DFT results

According to r2SCAN+rVV10 on r2SCAN geometries, (111) cleavage through a layer of interstitial B in Al (Fm3̄m) (boron sheet concentration 3.63/nm², equivalent to 1 in every 4 primitive planar cells, neutral supercell, split at an interlayer distance of 2.30 Å) (remark: not checked against measurements) has a segregation energy per B atom from the bulk to the relaxed fracture surface (negative for an embrittler) of -0.10 eV, a relative change in relaxed W_sep vs. the pure crystal of -2.7 % and an energy per unit cross-sectional area to cleave into two relaxed surfaces of 2.14 J m⁻².